Calculated properties

Q: What does HSE06 on r2SCAN geometries give for interstitial H (charge 0; as H on metal; nearest metals Zn at 1.8 Å, Zn at 2.7 Å, Ga at 3.0 Å, Ga at 3.3 Å and Ga at 3.3 Å) in amorphous InGaZnO4 (remark: not checked against measurements; a learned potential made the glass; this form is never the stable one in HSE06)?
A: The rms width of the whole ESR spectrum from In, Ga and H hyperfine coupling is 21.0 mT, the rms width of the whole ESR spectrum from In, Ga and H hyperfine coupling with the dominant nucleus omitted is 1.2 mT and the normalized participation ratio of the spin density (~170-atom cell) is 0.022.